{"formula": "SrAl6Zn4", "sg": "P-6m2", "xc": "MACE-MPA-0 (machine-learned potential)", "bulk modulus B0 [GPa]": 61}